Calculated properties

WS3 in P4/ncc | vdW-DF-C09 (remark: doubtful: it includes the strain energy of another functional's geometry) | relative energy E_rel (reference: P4/nmm structure): -322.4 meV atom⁻¹
h-WO3 in P6/mmm | DFT-r2SCAN (remark: doubtful: it includes the strain energy of another functional's geometry) | relative energy E_rel (reference: P4/nmm structure): 35.84 meV atom⁻¹